Simulation summary

trigonal Ti₂W₂AlC₃ in P3m1, no. 156, ε_biax = +1% in the (0001) plane by r2SCAN meta-GGA -> electronic DOS in a window of about ±0.4 eV centered on the Fermi energy 0.282 states/eV per atom, E_strain 3.602 meV/atom, average in-plane stress (tensile positive) 4.829 GPa
rhombohedral In₂GaAlSe₆ in R3, no. 146 by r2SCAN meta-GGA -> formation enthalpy -0.67 eV per atom
orthorhombic ScTaIn₂As₂ in F222, no. 22 by GGA-PBE -> computed band gap E_g 0.00 eV
tetragonal Pb₂SnTiO₆ in P4mm, no. 99 by GGA-PBEsol -> m_e* 0.48 m_e